Simulation summary

We ran RPBE on Sr<sub>2</sub>Pt<sub>7</sub>Al<sub>12</sub> (space group P-6) and found that its energy of carbon adsorption with the revised Perdew–Burke–Ernzerhof (RPBE) functional is 3.273 eV and its RPBE adsorption energy difference ΔE_C − ΔE_CH<sub>3</sub> is 2.90 eV. We ran RPBE on MgCo(1 1 1) (space group Fd-3m) (slab: large) and found that its energy of carbon adsorption with the revised Perdew–Burke–Ernzerhof (RPBE) functional is 1.50 eV, its energy of oxygen adsorption with the revised Perdew–Burke–Ernzerhof (RPBE) functional is -1.51 eV and its DFT-RPBE ΔΔE_ads(C − O) is 3.011 eV. We ran RPBE on Nd<sub>3</sub>CuGa<sub>3</sub>(2 0 -1) (space group C2/m) and found that its energy of carbon adsorption with the revised Perdew–Burke–Ernzerhof (RPBE) functional is 2.17 eV. We ran RPBE on the (110) surface of Zr2TcCo (space group Fm-3m) (slab: large) and found that its energy of carbon adsorption with the revised Perdew–Burke–Ernzerhof (RPBE) functional is 0.83 eV, its energy of oxygen adsorption with the revised Perdew–Burke–Ernzerhof (RPBE) functional is -2.07 eV and its DFT-RPBE ΔΔE_ads(C − O) is 2.898 eV.